Calculated properties

monoclinic NiGeP (P21/c, monoclinic) / HSE06 / computed E_gap 0.00 eV
triclinic LaFeSn2 (P-1, triclinic) / r2SCAN / plasma energy 2.02 eV / rms electron group velocity at EF 3.26 ×10⁵ m/s / product of electrical resistivity ρ and carrier mean free path λ 42.5 ×10⁻¹⁶ Ω m² / smallest principal plasma frequency 1.66 eV / max. plasma freq. 2.52 eV / resistivity × MFP along the best axis 28.3 ×10⁻¹⁶ Ω m²
orthorhombic Y3Mg4Pd4 (Immm, orthorhombic) / r2SCAN / ε2 at 0.5 eV excluding the intraband (Drude) term 106 / ε2 at 0.75 eV excluding the intraband (Drude) term 66 / ε2 at 1 eV excluding the intraband (Drude) term 41 / ε2 at 1.25 eV excluding the intraband (Drude) term 28 / ε2 at 1.5 eV excluding the intraband (Drude) term 23 / ε2 at 2 eV excluding the intraband (Drude) term 11
C10H7ClO (Pna21) / r²SCAN+rVV10 / number of electrons in occupied 2p states per C atom 2.8 / band center ε_2p − E_VBM of occupied C states -5.16 eV / number of electrons in occupied 1s states per H atom 0.7 / band center ε_1s − E_VBM of occupied H states -6.42 eV / number of electrons in occupied 2p states per O atom 4.6 / band center ε_2p − E_VBM of occupied O states -5.76 eV
trigonal Ba3Ag2Zn2Sb4 (P-3m1, trigonal) / r²SCAN+rVV10 / L* value 74 / CIELAB red-green coordinate a* 1 / CIELAB b* 3 / chroma C* 4
Ba2InSbTe5 (Cmc21) / r²SCAN+rVV10 / bulk modulus 33 GPa
monoclinic Ni3Te2 (P21/m, monoclinic) / r2SCAN / ε2 at 3 eV excluding the intraband (Drude) term 8.6 / ε2 at 5 eV excluding the intraband (Drude) term 7.6
triclinic C8H6F3N5O2 (P-1, triclinic) / r²SCAN+SOC / magnitude of the valence-band spin splitting 0.00 meV / k-linear spin-splitting coefficient of the valence band 0.00 eV Å / SOC-induced conduction-band spin splitting 0.00 meV / coefficient α of the linear-in-k spin splitting in the conduction band 0.00 eV Å
cubic LiNiCr4Se8 (F-43m, cubic) / r2SCAN / average Li Bader charge 0.87 e / average Ni Bader charge 0.64 e / average Cr Bader charge 1.25 e / average Se Bader charge -0.82 e
calcite-type chromium orthoborate / r²SCAN+U / magnitude of the B quadrupole coupling constant 2.75 MHz / highest pure quadrupole resonance frequency of boron 1.38 MHz / principal EFG component Vzz at the O site -8.45 ×10²¹ V/m² / EFG asymmetry parameter η at the O site 0.26 / magnitude of the O quadrupole coupling constant 5.23 MHz / highest pure quadrupole resonance frequency of oxygen 1.55 MHz
tetragonal Pt5InSi (P4/mmm, tetragonal) / r2SCAN / number of electrons in occupied 3p states per Si atom 2.8 / Si 3p-band center vs. EF (occupied states) -4.91 eV
Pt4CuZn (P4/mmm) / r2SCAN / L* value 85 / CIELAB red-green coordinate a* 0.00 / CIELAB b* 7 / chroma C* 7